the transition state for diffusion of Cl into the Co/Si-terminated CoSi(100) surface, 1.3 Cl atoms/nm², between its most stable site on the surface and that 2.15 to 4.3 Å deep by rev-vdW-DF2 (remark: the saddle leads to a state with a displaced host atom) → frequency ν of the softer of the two Cl vibrations perpendicular to the diffusion path, host held fixed 361 cm⁻¹, frequency ν of the stiffer of the two Cl vibrations perpendicular to the diffusion path, host held fixed 430 cm⁻¹
atomic Cl on the N-terminated ε-TaN(10-11) surface, Cl areal density 1.2 nm⁻², minimum-energy site by rev-vdW-DF2 → smallest of the three chlorine vibration frequencies in the rigid-lattice approximation 87 cm⁻¹, ν_mid(Cl) (middle of 3 modes, fixed host) 122 cm⁻¹, highest of the three Cl normal-mode frequencies in a rigid host 267 cm⁻¹
Cl* on Sc-terminated ScSi(010), axes c < a < b, 1.7 Cl atoms/nm², most stable site by rev-vdW-DF2 → smallest of the three chlorine vibration frequencies in the rigid-lattice approximation 75 cm⁻¹, ν_mid(Cl) (middle of 3 modes, fixed host) 89 cm⁻¹, highest of the three Cl normal-mode frequencies in a rigid host 203 cm⁻¹
single Cl atom inserted into amorphous TiSi, one supercell, lowest-energy site, neighbors Ti 2.46, Ti 2.47, Ti 2.51, Ti 2.55, Ti 2.70, Ti 2.83 Å by DFT (r2SCAN) (remark: a most stable site has a host atom moved to another place, and a lower one may have been missed; a learned potential made the glass) → lowest of the three local vibrational mode (LVM) frequencies of Cl in the frozen host 178 cm⁻¹, ν2 of Cl (fixed host, ν1 ≤ ν2 ≤ ν3) 244 cm⁻¹, highest of the three normal-mode frequencies of chlorine in a rigid host 282 cm⁻¹